First-principles data

With PET-MAD-S 1.6 (machine-learned potential), we obtain for rhombohedral KScO2 [R-3m] (under uniaxial strain of -3% in the [1-100] direction) an average volume per atom of 13.4 A^3/atom.